* corundum (Al2O3): PBE0@PBE calculated widest gap in the density of states around E_F 8.843 eV, calculated energy separation between the highest filled and lowest empty states 8.843 eV [measured: band gap = 8.8 eV (α, 300 K)]